crystal; space group; system; method; remark; ionization potential [eV]
TiSn3S3Se5; No. 6; 2D sheet, 2 layers; r²SCAN+D3(BJ); doubtful; 6.39
ScBiS3; No. 11; (100) facet, 6.1 Å film; optB86b-vdW; -; 6.04
ZrSnSe4; -; sheet; TM; doubtful; 5.50
Pb3Sn2Se2Te3; No. 160; (11-20) facet, 8.8 Å film; vdW-DF-cx; -; 4.64
MgZn4O5; No. 71; (010) facet, 8.5 Å film; TASK; -; 4.74
InGa2As2Sb; No. 44; (100) facet, 6.3 Å film; LDA; -; 4.91
Cs2SrSn2Se4; No. 12; (010) facet, 8.5 Å film; PBEsol+D3; doubtful: the cells may differ in a second way, such as a distortion that only some of them made, so their differences needn't come from the stated change; 4.12
CaAuBiSe3; No. 11; (010) facet, 8.1 Å film; SCAN+rVV10; -; 5.20
ScAg2InO4; P-3m1; (10-10) surface, 11.2 Å film; HSE06; -; 6.07
potassium hexafluoroiridate(V); No. 166; (11-20) facet, 3.8 Å film; HSE06; -; 8.24
ScSb3Se4Te2; No. 8; 2D sheet, 2 layers; r²SCAN; doubtful; 5.80
Ag2HgGeSe4; I-42m; (100) surface, 8.8 Å film; optPBE-vdW; -; 5.76
CaHfO3; R-3; (0001) surface, 10.1 Å film; HSE06; -; 5.05
MnPbTeO6; No. 149; (11-20) facet, 5.1 Å film; r²SCAN+rVV10; not the ground state; 6.66
Rb2CdSbH; No. 11; (010) facet, 7.1 Å film; HSE06; -; 3.09
Ca2Ni3O8; No. 12; (110) facet, 15.0 Å film; HSEsol; -; 6.50